Computed values

HSE06 hybrid DFT run on (100) Co3Ga surface (I4/mmm, no. 139), 3.6 Å thick film finished: near-Fermi-level density of states (DOS, window half-width ≈ 0.2 eV) = 0.221 states/eV per atom, spin polarization ratio near the Fermi energy = 42.14 %, largest single-site spin moment (m_max) = 2.295 μB
DFT-LDA run on YTi2Ir2 (I4/mmm, no. 139) finished: near-Fermi-level density of states (DOS, window half-width ≈ 0.2 eV) = 0.972 states/eV per atom
HSE06 hybrid DFT run on Fe5Rh, (100) film, ~13 Å thick, outermost Fe replaced by Ni finished: near-Fermi-level density of states (DOS, window half-width ≈ 0.2 eV) = 0.284 states/eV per atom, spin polarization ratio near the Fermi energy = -26.64 %, largest single-site spin moment (m_max) = 3.150 μB
r2SCAN meta-GGA run on YPtPdIn, (110) film, about 12 Å thick, with Al for the outermost In (remark: doubtful) finished: near-Fermi-level density of states (DOS, window half-width ≈ 0.2 eV) = 0.558 states/eV per atom
r2SCAN meta-GGA run on (11-20) V2RhC surface (P6_3/mmc, no. 194), 4.2 Å thick film finished: near-Fermi-level density of states (DOS, window half-width ≈ 0.2 eV) = 0.804 states/eV per atom
r2SCAN meta-GGA run on Hf2SeTe3 (Pm), sheet, 3 layers finished: near-Fermi-level density of states (DOS, window half-width ≈ 0.2 eV) = 0.106 states/eV per atom
r2SCAN meta-GGA run on Ti2MoAl, (110) film, ~14 Å thick, outermost Ti replaced by Ta finished: near-Fermi-level density of states (DOS, window half-width ≈ 0.2 eV) = 0.616 states/eV per atom
DFT (PBEsol) run on (110) Sc3CuO surface (Cmcm, no. 63), 6.3 Å thick film finished: near-Fermi-level density of states (DOS, window half-width ≈ 0.2 eV) = 0.863 states/eV per atom
optB86b-vdW run on (010) YB2C surface (Pbam, no. 55), 6.8 Å thick film finished: near-Fermi-level density of states (DOS, window half-width ≈ 0.2 eV) = 0.352 states/eV per atom
r2SCAN meta-GGA run on (11-20) CoCu2Al surface (R3m, no. 160), 3.9 Å thick film finished: near-Fermi-level density of states (DOS, window half-width ≈ 0.2 eV) = 0.428 states/eV per atom, spin polarization ratio near the Fermi energy = -10.07 %, largest single-site spin moment (m_max) = 1.776 μB
HSEsol run on Rh5Pt3 (P4/mmm, no. 123) finished: near-Fermi-level density of states (DOS, window half-width ≈ 0.2 eV) = 1.082 states/eV per atom
DFT (PBEsol) run on Y3C2, (11-20) film, about 7 Å thick, with Lu for the outermost Y finished: near-Fermi-level density of states (DOS, window half-width ≈ 0.2 eV) = 0.403 states/eV per atom